Calculated properties

According to r²SCAN with HSE06 band edges, the Rh2Sn–Si (110) interface (remark: this method failed its lab check) has a Schottky barrier Φn of 0.78 eV and a Schottky barrier Φp of 0.34 eV.
According to r²SCAN+rVV10 with HSE06 band edges, PbO (100) [Pbcm] with an Au (111) [Fm-3m] overlayer (remark: this method failed a lab check: a barrier's change between two metals on one substrate) has a Schottky barrier Φn of 1.23 eV and a Schottky barrier Φp of 1.67 eV.
At the r²SCAN with HSE06 band edges level, the TiSi–Si (100) interface, with segregated Al (remark: this method failed its lab check) shows a Schottky barrier Φn of 0.54 eV and a Schottky barrier Φp of 0.58 eV.
At the r²SCAN+rVV10 with HSE06 band edges level, P3121 IrGe4(0001) on Fd-3m ZnRh2O4(111) (remark: this method failed a lab check: a barrier's change between two metals on one substrate) shows a Schottky barrier Φn of 1.43 eV and a Schottky barrier Φp of 1.51 eV.
At the r²SCAN with HSE06 band edges level, Os on β-Ga2O3(100) (remark: this method failed its lab check) shows a Schottky barrier Φn of 0.36 eV and a Schottky barrier Φp of 3.82 eV.
At the r²SCAN with HSE06 band edges level, the Co2Si–c-BN (110) interface (remark: this method failed its lab check) shows a Schottky barrier Φn of 2.93 eV and a Schottky barrier Φp of 2.85 eV.
According to r²SCAN+rVV10 with HSE06 band edges, ML ZrNCl supported on 1T-TaS2 (remark: this method failed a lab check: a barrier's change between two contacts, against spectra) has a Schottky barrier Φn of 0.667 eV and a Schottky barrier Φp of 2.214 eV.
At the r²SCAN with HSE06 band edges level, the TaNi2Ga–AlGaAs2 (110) interface (remark: this method failed its lab check) shows a Schottky barrier Φn of 0.87 eV and a Schottky barrier Φp of 0.87 eV.
According to r²SCAN with HSE06 band edges, the ScRu–ZnO (0001) interface (remark: this method failed its lab check) has a Schottky barrier Φn of -0.79 eV and a Schottky barrier Φp of 3.29 eV.
At the r²SCAN with HSE06 band edges level, the Sn–GaSb (100) interface (remark: this method failed a lab check: a barrier's change between two contacts on one III–V crystal; this method failed a lab check: a barrier's change between two nitrides or other such compounds on Si or Ge) shows a Schottky barrier Φn of 0.12 eV and a Schottky barrier Φp of 0.42 eV.
According to r²SCAN with HSE06 band edges, the TiSi–Si (111) interface, with segregated Mo (remark: this method failed its lab check) has a Schottky barrier Φn of 0.40 eV and a Schottky barrier Φp of 0.72 eV.
At the r²SCAN with HSE06 band edges level, the La3Sn7–CdS (10-10) interface (remark: this method failed its lab check) shows a Schottky barrier Φn of -0.13 eV and a Schottky barrier Φp of 2.29 eV.
According to r²SCAN with HSE06 band edges, the Tm–AlN (000-1) interface (remark: this method failed its lab check; 4f levels left out) has a Schottky barrier Φn of 1.89 eV and a Schottky barrier Φp of 3.72 eV.
According to r²SCAN+rVV10 with HSE06 band edges, In (101) in contact with ZrO2 (111) (baddeleyite structure) has a Schottky barrier Φn of 0.99 eV.
According to r²SCAN+rVV10 with HSE06 band edges, SrIn2O4 (001) [Pnma] with a LaMg (110) [Pm-3m] overlayer (remark: this method failed a lab check: a barrier's change between two metals on one substrate) has a Schottky barrier Φn of -0.18 eV and a Schottky barrier Φp of 3.67 eV.
At the r²SCAN with HSE06 band edges level, the HfMo2–InAlAs2 (110) interface (remark: this method failed its lab check) shows a Schottky barrier Φn of 0.55 eV and a Schottky barrier Φp of 0.81 eV.
According to r²SCAN with hybrid band edges, amorphous B0.6Ga0.4O1.5 on InAs (remark: a learned potential made the glass; this method failed its lab check) has a conduction band lineup (B0.6Ga0.4O1.5 measured from InAs) of 3.417 eV and a valence band lineup (InAs measured from B0.6Ga0.4O1.5) of 3.695 eV.
At the r²SCAN with HSE06 band edges level, the YGa–InAs (110) interface (remark: this method failed its lab check) shows a Schottky barrier Φn of -0.54 eV and a Schottky barrier Φp of 0.79 eV.
At the r²SCAN+rVV10 with HSE06 band edges level, BaCeO3 (010) [Pnma] with a TiC (100) [Fm-3m] overlayer (remark: this method failed a lab check: a barrier's change between two metals on one substrate) shows a Schottky barrier Φn of 1.34 eV and a Schottky barrier Φp of 2.56 eV.
According to r²SCAN with hybrid band edges, amorphous Al0.6Pr0.4O1.5 on 4H-SiC (remark: a learned potential made the glass; this method failed a lab check: barrier for electrons; 4f levels left out) has a conduction band lineup (Al0.6Pr0.4O1.5 measured from 4H-SiC) of 0.708 eV.
According to r²SCAN with HSE06 band edges, the IrO2–c-BN (001) interface (remark: this method failed its lab check) has a Schottky barrier Φn of 3.09 eV and a Schottky barrier Φp of 2.69 eV.
At the r²SCAN with HSE06 band edges level, the Co–AlSb (001) interface (remark: this method failed a lab check: a barrier's change between two contacts on one III–V crystal; this method failed a lab check: a barrier's change between two nitrides or other such compounds on Si or Ge) shows a Schottky barrier Φn of 1.05 eV and a Schottky barrier Φp of 0.52 eV.
According to r²SCAN with HSE06 band edges, Y5Ge3 on 4H-SiC(000-1) (remark: this method failed its lab check) has a Schottky barrier Φn of 2.32 eV and a Schottky barrier Φp of 0.81 eV.
At the r²SCAN with HSE06 band edges level, the Y3Si5–Si (111) interface, with segregated Ti (remark: this method failed its lab check) shows a Schottky barrier Φn of 0.17 eV and a Schottky barrier Φp of 0.95 eV.
According to r²SCAN with HSE06 band edges, the HfAl3–AlGaN2 (000-1) interface (remark: this method failed its lab check) has a Schottky barrier Φn of 1.75 eV and a Schottky barrier Φp of 2.44 eV.
According to r²SCAN with HSE06 band edges, Y3Si5 on Si(111), with segregated W (remark: this method failed its lab check) has a Schottky barrier Φn of 0.39 eV and a Schottky barrier Φp of 0.73 eV.
According to r²SCAN+rVV10 with HSE06 band edges, V(110) on Ta3N5(110) (pseudobrookite structure) has a Schottky barrier Φn of 0.28 eV.
At the r²SCAN with HSE06 band edges level, the PtSi–SiGe (110) interface shows a Schottky barrier Φn of 0.81 eV and a Schottky barrier Φp of 0.22 eV.
At the r²SCAN with HSE06 band edges level, the ZrCu5–4H-SiC (000-1) interface (remark: this method failed its lab check) shows a Schottky barrier Φn of 1.71 eV and a Schottky barrier Φp of 1.43 eV.
At the r²SCAN+rVV10 with HSE06 band edges level, Sc4C3 (110) [I-43d] with a WC (10-10) [P-6m2] overlayer (remark: this method failed a lab check: a barrier's change between two metals on one substrate) shows a Schottky barrier Φn of 0.79 eV and a Schottky barrier Φp of 0.18 eV.
According to r²SCAN+rVV10 with HSE06 band edges, SnO2 (110) [P42/mnm] with a Tm (10-11) [P63/mmc] overlayer (remark: this method failed a lab check: a barrier's change between two metals on one substrate; 4f levels left out) has a Schottky barrier Φn of -0.67 eV and a Schottky barrier Φp of 3.52 eV.
According to r²SCAN with HSE06 band edges, the RuSb–ZnO (000-1) interface (remark: this method failed its lab check) has a Schottky barrier Φn of 0.27 eV and a Schottky barrier Φp of 2.23 eV.